DFT results

LDA gives Y3Ni2MnAl3 in P-62m, no. 189 (ferromagnetic alignment) a largest spin moment on one atom of 1.859 μB.